Compound; Symmetry; Theory; Remark; Maximum zone-center phonon frequency (no LO-TO splitting) [cm⁻¹]
Ga2SbSe; P4/mmm, No. 123; MACE-MPA-0 (machine-learned potential); without LO-TO splitting; 138
NiAu3Al8; Pm-3m; DFT (PBEsol); "doubtful; without LO-TO splitting"; 319